DFT results

| formula | case | functional | remark | result |
|---|---|---|---|---|
| a-HfO2 (F coverage: 6.7 nm⁻²) | reaction MoCl5 → MoCl4* + Cl*, lateral cell area: 1.19 nm² | HSE06-D3(BJ)//r²SCAN+rVV10 | not checked against measurements; one patch of a glass that a learned potential made; the slab has a lower form | reaction energy (from the separated reactants to the adsorbed products, with the surface annealed) -2.50 eV |
| OH-terminated amorphous SiO2 (4.1 OH nm⁻²) | bis(ethylcyclopentadienyl)ruthenium adsorbed on a full inhibitor layer of (tert-butyl)(dimethylamino)dimethylsilane (bound by SiMe2(tBu)(NMe2) + H* → SiC6H15* + C2H7N; 2.1 per nm²), less one molecule per cell,, lateral cell area: 1.45 nm² | HSE06-D3(BJ)//r²SCAN+rVV10 | not checked against measurements; one patch of a glass that a learned potential made; the slab has a lower form | molecular adsorption energy (negative if bound) -0.98 eV |
| pristine Cu(111) | tris(dimethylamino)silane adsorbed on a full inhibitor layer of aniline (bound by aniline → C6H6N* + ½ H2; 5.4 per nm²), lateral cell area: 1.48 nm² | optB88-vdW//r²SCAN+rVV10 | not checked against measurements | molecular adsorption energy (negative if bound) -0.62 eV |
| pristine W(110) | reaction Ru(EtCp)2 → C14H17Ru* + H* (by C-H scission; Ru(EtCp)2 = bis(ethylcyclopentadienyl)ruthenium) at a full inhibitor layer of aniline (bound by aniline → C6H6N* + ½ H2; 2.7 per nm²), supercell area 1.48 nm², p_gas = 10 Pa | transition-state theory on optB88-vdW//r²SCAN+rVV10 | not checked against measurements; assumes that the H is carried off; the inhibitors move aside, over an unknown barrier; with estimated vibrations | log10 of the net rate per site in s⁻¹, ignoring competing reactions (150 °C) -6.8; log10 of the net rate per site in s⁻¹, ignoring competing reactions (250 °C) -5.8; log10 of the net rate per site in s⁻¹, ignoring competing reactions (350 °C) -5.2 |
| clean (100)-oriented TiN surface | RuO4 adsorbed on a full inhibitor layer of octylphosphonic acid (bound by OctPO3H2 → PC8H18O3* + ½ H2; 5.0 per nm²), less one molecule per cell,, supercell area 1.78 nm², p_gas = 10 Pa | transition-state theory on rev-vdW-DF2//r²SCAN+rVV10 | not checked against measurements; its electronic state is in doubt; with estimated vibrations | log10 of the equilibrium fractional coverage by the intact molecule, ignoring reactions (250 °C) 0.0 |
| bare Mo(110) | tris(tert-butoxy)(hydroxy)silane adsorbed on a full inhibitor layer of (dimethylamino)trimethylsilane (bound by SiMe3(NMe2) → SiC5H14N* + ½ H2; 2.0 per nm²), less one molecule per cell,, 1.54 nm² cell | r²SCAN+rVV10 | not checked against measurements | molecular adsorption energy (negative if bound) -1.27 eV |
| hydrogen-terminated 4H-SiC(0001) surface with one H bonded to each topmost Si | reaction Mo(PhEt)2 → Mo(PhEt)* + PhEt (Mo(PhEt)2 = bis(ethylbenzene)molybdenum), lateral cell area: 0.98 nm² | optB88-vdW//r²SCAN+rVV10 | not checked against measurements; a structure isn't fully relaxed; on the hexagonally stacked one of this polytype's two terraces; the gaseous product is hardly bound there | reaction energy (from the separated reactants to the adsorbed products) 0.80 eV |
| pristine Ru(0001) | reaction HfCp(NMe2)3 → Hf(C5H5)(NMe2)2* + NMe2* (HfCp(NMe2)3 = (cyclopentadienyl)tris(dimethylamido)hafnium) at a full inhibitor layer of benzenethiol (bound by PhSH → C6H5S* + ½ H2; 1.9 per nm²), supercell area 1.57 nm², p_gas = 10 Pa | transition-state theory on r²SCAN+rVV10 | not checked against measurements; the inhibitors move aside, over an unknown barrier; the product can fall back, so it assumes a further step that takes 1 s; with estimated vibrations | log10 of the net rate per site in s⁻¹, ignoring competing reactions (150 °C) -20.8; log10 of the net rate per site in s⁻¹, ignoring competing reactions (250 °C) -19.8; log10 of the net rate per site in s⁻¹, ignoring competing reactions (350 °C) -19.8 |
| a-WO3 with 4.1 OH/nm² (W native oxide model) | reaction MoCl5 → MoCl4* + Cl* at a full inhibitor layer of 3-hexyne (bound by hexyne + H* → C6H11*; 2.7 per nm²), less one molecule per cell,, supercell area 1.46 nm², p_gas = 10 Pa | transition-state theory on HSE06-D3(BJ)//r²SCAN+rVV10 | not checked against measurements; one patch of a glass that a learned potential made; the product can fall back, so it assumes a further step that takes 1 s; with estimated vibrations | log10 of the net rate per site in s⁻¹, ignoring competing reactions (250 °C) -3.8; log10 of the net rate per site in s⁻¹, ignoring competing reactions (400 °C) -5.9; log10 of the net rate per site in s⁻¹, ignoring competing reactions (550 °C) -7.3 |
| disordered RuO2 layer on Ru(0001), with 3.8 OH per nm² (a model of ruthenium's native oxide) | reaction O-[C3H9Si]* + Ru(EtCp)2 → O-Ru(EtCp)* + [C3H9Si]EtCp (Ru(EtCp)2 = bis(ethylcyclopentadienyl)ruthenium) at a full inhibitor layer of (dimethylamino)trimethylsilane (bound by SiMe3(NMe2) + H* → SiC3H9* + C2H7N; 2.5 per nm²), supercell area 1.57 nm², p_gas = 10 Pa | transition-state theory on optB88-vdW//r²SCAN+rVV10 | not checked against measurements; from a constrained structure, not a true saddle; its electronic state is in doubt; one patch of a glass that a learned potential made; with estimated vibrations | log10 of the rate constant of the reaction from the adsorbed state in s⁻¹ (250 °C) -28.0 |
| β-Si3N4(0001) with 6.0 OH and 6.0 NH per nm², carrying the product of O-H* + Ru(cymene)(chd) → O-Ru(cymene)(chd·H)* | reaction Ru(cymene)(chd·H)* + H2 → RuH(cymene)* + chd·H2, 1.50 nm² cell, gas at 10 Pa | transition-state theory on HSE06-D3(BJ)//r²SCAN+rVV10 | not checked against measurements; the slab has a lower form | Arrhenius activation energy of desorption of the gaseous product (250 °C) 0.38 eV; log10 of the rate constant of desorption of the gaseous product in s⁻¹ (250 °C) 12.9 |